First-principles data

## Hg3Te2Cl2 [No. 199]
rSCAN results
energy of formation: -0.52 eV/atom

## In3Ga2Al2N7 [No. 119]
vdW-DF3-opt1 results
energy of formation: -0.62 eV/atom

## In2SbBi [No. 122]
HSE results
energy of formation: -0.15 eV/atom

## LiClF2 [P63/mmc]
HSE results
energy of formation: -1.62 eV/atom